Calculated properties

| Formula | System | Method | Result |
|---|---|---|---|
| third intermediate in the aqueous cleavage of the Ta-O bond of TaO(OH)2-OTaO(OH)2 (a cluster model of Ta2O5) by HF2⁻ with NH4⁺ | 3 further explicit waters, etchant at 1 mol/L, its parts already together, a path on which the metal first binds the new group; at this point: with the bond whole and a new group other than water on the metal | ωB97M-V/SMD//B3LYP-D4 | Ta-O Wiberg bond order (bond to the leaving group) 0.26; intrinsic atomic orbital charge on the central Ta 1.97 e; intrinsic atomic orbital charge on the leaving O -0.85 e |
| first transition structure for scission of the Ta-O bond of TaO(OH)₂-OTaO(OH)₂, a molecular model of Ta₂O₅, by the F⁻ ion in water | 3 further explicit waters, etchant at 1 mol/L, a path on which the metal first binds the new group; at this point: Ta-F forms | ωB97M-V/SMD//B3LYP-D4 | Ta-O Wiberg bond order (bond to the leaving group) 0.86; intrinsic atomic orbital charge on the central Ta 1.89 e; intrinsic atomic orbital charge on the leaving O -0.86 e; Ta-F Wiberg bond order (forming bond) 0.07 |
| the first transition state in the aqueous cleavage of the Ta-O bond of TaO(OH)2-OTaO(OH)2 (a cluster model of Ta2O5) by H3PO4 | 3 further explicit waters, etchant at 1 mol/L, a path on which the metal first binds the new group; at this point: Ta-O forms | ωB97M-V/SMD//B3LYP-D4 | Ta-O Wiberg bond order (bond to the leaving group) 0.90; intrinsic atomic orbital charge on the central Ta 2.01 e; intrinsic atomic orbital charge on the leaving O -0.81 e; Ta-O Wiberg bond order (forming bond) 0.12 |
| the second transition state in the aqueous cleavage of the Ta-O bond of TaO(OH)2-OTaO(OH)2 (a cluster model of Ta2O5) by H2O2 (keeping its O-O bond) | 3 further explicit waters, etchant at 1 mol/L, a path on which the metal first binds the new group; at this point: H transfer | ωB97M-V/SMD//B3LYP-D4 | Ta-O Wiberg bond order (bond to the leaving group) 0.95; intrinsic atomic orbital charge on the central Ta 1.98 e; intrinsic atomic orbital charge on the leaving O -0.81 e |
| second transition state for Ta–O bond breaking in Ta₂O₅ wet etching by aqueous Cl⁻ (cluster model TaO(OH)₂-OTaO(OH)₂) | 3 further explicit waters, etchant at 1 mol/L, a path on which the metal first binds the new group; at this point: Ta-O breaks | ωB97M-V/SMD//B3LYP-D4 | Ta-O Wiberg bond order (bond to the leaving group) 0.03; intrinsic atomic orbital charge on the central Ta 1.84 e; intrinsic atomic orbital charge on the leaving O -0.87 e |
| first intermediate in the cleavage of the Ta–O bond of the Ta₂O₅ cluster model TaO(OH)₂-OTaO(OH)₂ by HF₂⁻ in water | 3 further explicit waters, etchant at 1 mol/L, a path on which the metal first binds the new group; at this point: with the bond whole and a new group other than water on the metal | ωB97M-V/SMD//B3LYP-D4 | Ta-O Wiberg bond order (bond to the leaving group) 1.08; intrinsic atomic orbital charge on the central Ta 2.07 e; intrinsic atomic orbital charge on the leaving O -0.80 e; Ta-F Wiberg bond order (new bond) 0.58 |
| third transition state in the aqueous cleavage of the Ta-O bond of TaO(OH)2-OTaO(OH)2 (a cluster model of Ta2O5) by two HF | 3 further explicit waters, etchant at 1 mol/L, its parts already together, a path on which the metal first binds the new group; at this point: 2 H transfers | ωB97M-V/SMD//B3LYP-D4 | Ta-O Wiberg bond order (bond to the leaving group) 0.66; intrinsic atomic orbital charge on the central Ta 1.96 e; intrinsic atomic orbital charge on the leaving O -0.81 e |
| second TS in the aqueous Ta-O bond-breaking reaction between H₂SO₄ and the TaO(OH)₂-OTaO(OH)₂ cluster model of Ta₂O₅ | 3 further explicit waters, etchant at 1 mol/L, its parts already together, a path on which the metal first binds the new group; at this point: H transfer | ωB97M-V/SMD//B3LYP-D4 | Ta-O Wiberg bond order (bond to the leaving group) 0.51; intrinsic atomic orbital charge on the central Ta 2.01 e; intrinsic atomic orbital charge on the leaving O -0.83 e |